Calculated properties

HgGaF$_{4}$ in No. 2 by hybrid DFT (HSE06) -> calculated band gap E$_{g}$ 4.01 eV
K$_{2}$SnSe$_{3}$ in No. 64 by r2SCAN+rVV10 -> calculated band gap E$_{g}$ 1.87 eV
Zn$_{5}$SbTe$_{3}$Br in No. 1 by r2SCAN+rVV10 -> calculated band gap E$_{g}$ 1.59 eV
LuCuCd$_{2}$Se$_{4}$ in No. 62 by r2SCAN+rVV10 -> calculated band gap E$_{g}$ 1.15 eV
Tl$_{2}$Pd$_{3}$S$_{4}$ in No. 69 by DFT (r2SCAN) -> calculated band gap E$_{g}$ 0.68 eV
Rb$_{2}$LiAlF$_{6}$ in No. 139 by hybrid DFT (HSE06) -> calculated band gap E$_{g}$ 9.36 eV
ThK2I6 in P-31m, trigonal by r2SCAN+rVV10 -> calculated band gap E$_{g}$ 3.56 eV
Ba3SrTa2O9 in P63/m by DD-r2SCANH with spin-orbit coupling -> calculated band gap E$_{g}$ 6.91 eV
SrZn$_{2}$ in No. 74 by DFT (r2SCAN) -> calculated band gap E$_{g}$ 0.00 eV
Ag$_{2}$AlBSe$_{4}$ in No. 82 by GW (G₀W₀@r2SCAN) -> calculated band gap E$_{g}$ 2.61 eV
Li4TiS3Br2 in Imm2 by GW (G₀W₀@r2SCAN) -> calculated band gap E$_{g}$ 2.72 eV
ilmenite NaBiO3 in R-3 by hybrid DFT (HSE06) -> calculated band gap E$_{g}$ 2.64 eV; vs expt.: band gap = 2.53 eV
Ca$_{3}$GeS$_{4}$ in No. 160, start: r²SCAN by GW (G₀W₀@r2SCAN) -> calculated band gap E$_{g}$ 2.03 eV
LiCa$_{2}$ScSe$_{4}$ in No. 65 by hybrid DFT (HSE06) -> calculated band gap E$_{g}$ 2.42 eV
Rb$_{3}$CrN$_{3}$ in No. 12 by hybrid DFT (HSE06) -> calculated band gap E$_{g}$ 1.82 eV
LiAs$_{3}$O$_{4}$Cl$_{2}$ in No. 4 by r2SCAN+rVV10 -> calculated band gap E$_{g}$ 2.90 eV
K2ZnSiO4 in I-4 by hybrid DFT (HSE06) -> calculated band gap E$_{g}$ 5.46 eV
Hg$_{2}$CdCl$_{2}$F$_{4}$ in No. 164 by GW (G₀W₀@r2SCAN) -> calculated band gap E$_{g}$ 3.77 eV
LiSb(CO$_{3}$)$_{2}$ in No. 148 by DD-r2SCANH with spin-orbit coupling -> calculated band gap E$_{g}$ 5.39 eV
K$_{2}$Ga$_{2}$As$_{2}$O$_{7}$ in No. 44 by hybrid DFT (HSE06) -> calculated band gap E$_{g}$ 4.75 eV
BaSbO$_{2}$Cl in No. 63 by hybrid DFT (HSE06) -> calculated band gap E$_{g}$ 4.02 eV
NaBaN in No. 129 by rev-vdW-DF2 -> calculated band gap E$_{g}$ 0.00 eV
Cr$_{2}$Se$_{2}$ICl in No. 25 by hybrid DFT (HSE06) -> calculated band gap E$_{g}$ 0.93 eV
MgHg$_{2}$Se$_{3}$ in No. 156 by hybrid DFT (HSE06) -> calculated band gap E$_{g}$ 0.56 eV